r2SCAN+U run on ZrCr2NiO6 (space group R3) (remark: the magnetic order is undecided) finished: total magnetic moment per atom = 0.20 μB/atom
G0W0 with the Bethe-Salpeter equation (from r2SCAN) run on CsBC2O6 (space group I-42d) finished: calculated optical gap E_opt from G_0W_0 plus the Bethe-Salpeter equation = 5.94 eV, G0W0-BSE energy of the first direct exciton = 5.94 eV, calculated binding energy of the exciton associated with the optical gap = 3.04 eV